First-principles data

## CsBrF₆ (space group No. 148)
DFT-r2SCAN results
electronic permittivity: 2.37
lowest optical vibration at Γ: 67 cm⁻¹
highest vibration at Γ, with the longitudinal shift: 589 cm⁻¹